Computed values

* a free-standing (110) film of 10 cation layers cut from rock salt (Fm-3m) MgO, 2×2 cell, with 2 × (O replaced by NH) on each face per 50 Å² cell: r2SCAN+rVV10 (remark: not checked against measurements; sensitive to the arrangement of H) avg. bond length of NH bound to 4 cations (lower-E_vac face) 2.16 Å, mean Bader charge on NH coordinated to 4 cations on the lower-vacuum-level side -1.58 e, average bond length d_avg of O coordinated to 4 metal atoms at the surface with lower E_vac 2.01 Å, mean Bader partial charge of O with cation coordination number 4 at the lower-vacuum-level termination -1.64 e